Crystal & Symmetry & Functional & Enthalpy of mixing ΔH_mix from the C2/m end members Na4GaI5 and Na4GaCl5 [meV per atom] \\
\hline
Na4GaI2Cl3 & Cm & r2SCAN+rVV10 & 29.40 \\